DFT results

Within DFT (r2SCAN), orthorhombic Bi₂Pd₅ (Cccm) is found to have a states at Fermi level with spin-orbit coupling of 0.50 per eV per atom. Within DFT (r2SCAN), tetragonal Au₃Cr (I4/mmm) is found to have a shear modulus of 42.1 GPa, a Young's modulus of 115 GPa, a Poisson ratio of 0.36, a density of 15.7 g/cm³, a hydrostatic bulk modulus of 141 GPa and a universal anisotropy index of 0.71.